First-principles data

[PBEsol] AlGa₃PAs₃ (P3m1), -1% biaxial strain in the (10-10) plane: cell volume per atom = 21.8 Å3/atom